According to DFT-PBEsol, hexagonal LaPt₂Ga [#194] has a bulk modulus of 113 GPa.